First-principles data

[WC] Na2BaSiSe4 (space group I-42m, #121): V/N = 27.7 Å^3/atom
[HSE06 hybrid DFT] Hf2CN (space group I4_1/amd, #141): electronic density of states near the Fermi level (within about 0.4 eV) = 0.169 states/eV per atom
[r2SCAN meta-GGA] Ir3PdCu2 (space group P4mm, #99): V/N = 13.5 Å^3/atom
[PET-OMat-S (machine-learned potential)] TaTi3P2 (space group I4mm, #107): second-order elastic constant C44 = 87.83 GPa, Voigt-Reuss-Hill Poisson ratio ν_VRH = 0.278, longitudinal wave speed cL in a polycrystal = 6.321 km/s, transverse wave speed cT in a polycrystalline solid = 3.505 km/s, elastic-constant Debye temperature TD = 473.2 K